Formula, Space group, Case, Method, Remark, Result
Co(0001) (clean surface), -, "surface Co atom (bonded to 9 Co, and to Cl of the adsorbate; 0.1 Å above the adsorbate-free surface's top heavy atom; one of 6 alike) beside reacted AlMeCl2 (split into CH3Al (on Co) and 2 × Cl (on Co)), adsorption density 1.19 nm⁻²", RPBE ΔSCF on r2SCAN+rVV10 geometries, "its lab check passed, but had no case like this; its calibration, in a metal, may not carry over; other products may be lower; about the mean of a spin-split line", "Co 2p3/2 binding energy (referenced to the Fermi level, calibrated to one measured line) 778.09 eV"
hexagonal lanthanum oxide, -, "Zr at the La position complexed with an O vacancy, charge -2, spin 3/2, on the O site with 4 La at a mean 2.39 Å, about C3v symmetry, nucleus: O with 4 La at 2.34 to 2.49 Å, 5.9 Å from the atom with the most spin", r2SCAN on HSE06 geometries, in a test radical the isotropic part was over 25% off the all-electron value, ¹⁷O Fermi contact term -2.11 MHz; anisotropic part b of the ¹⁷O hyperfine interaction (A∥ = a_iso + 2b) -0.20 MHz
Rh(111) slab with a single Pd-for-Rh substitution at 2.2 Å depth, -, -, r2SCAN+rVV10 on rescaled rev-vdW-DF2 geometries, the same calculation in rev-vdW-DF2 missed its lab check on pure metals; the slab may have a lower magnetic state, formation energy of substitutional Pd on the Rh site (referenced to the elemental solids) 0.34 eV; energy of segregation from the corresponding site 4.3 Å deep to this site (negative if favorable) 0.01 eV
amorphous In-Ga-Zn-O (In:Ga:Zn = 5:1:6), -, "Zn atom (bonded to 5 O; 3.16 Å from the defect) at an O vacancy holding one H (charge -1; as H on metal; the missing O was bonded to 2 In and 1 Ga; nearest metals Ga at 1.6 Å, In at 1.7 Å, In at 2.4 Å, Zn at 3.3 Å and Zn at 3.7 Å)", DFT (r2SCAN), "such values missed their lab check; a learned potential made the glass; it may ionize in a larger cell; metals trap two of the electrons, and in HSE06 such forms are almost never as stable as charge +1", electric quadrupole interaction constant C_Q(⁶⁷Zn) -25.8 MHz; EFG asymmetry parameter η 0.76
a-InGaZnO4 (cooling rate 270 K/ps), -, "Zn atom (bonded to 4 O; 3.86 Å from the defect) at an O vacancy holding one H (charge -1; as H on metal; the missing O was bonded to 1 In, 1 Ga and 2 Zn; nearest metals Ga at 1.7 Å, Zn at 1.9 Å, In at 2.1 Å, Zn at 2.2 Å and Zn at 3.4 Å)", DFT (r2SCAN), "such values missed their lab check; a learned potential made the glass; metals trap two of the electrons, and in HSE06 such forms are almost never as stable as charge +1", electric quadrupole interaction constant C_Q(⁶⁷Zn) 25.4 MHz; EFG asymmetry parameter η 0.83
nickel monosilicide (NiSi), "Pnma, #62", Cl on Si's site near Si on Ni's site, RPBE + defect scattering theory, not checked against measurements; another form has nearly the same energy, direction-averaged residual resistivity per atomic percent in the dilute limit 40.5 μΩ cm per at.%
"gallium zinc oxide (amorphous, 1 Ga per 5 Zn)", -, "O atom (bonded to 4 Zn; 2.97 Å from the defect) at an O vacancy holding one H (charge +1; as H on metal; the missing O was bonded to 1 Ga and 3 Zn; nearest metals Zn at 1.7 Å, Zn at 2.1 Å, Zn at 2.2 Å, Ga at 3.0 Å and Zn at 3.4 Å)", DFT (r2SCAN), such values missed their lab check; a learned potential made the glass, oxygen-17 quadrupolar coupling C_Q -1.32 MHz; EFG asymmetry parameter η 0.72
SiGe (F-43m) with O on 1.56% of the Ge sites (3.7×10²⁰ cm⁻³), -, "ordered alloy, periodic array of neutral dopants, at the undoped r2SCAN lattice, site symmetry mm2, no spin-orbit coupling", TASK on r2SCAN geometries, not checked against measurements; one dopant per cell can't show mixed charge states, number of free charge carriers in the host bands per impurity atom 0.00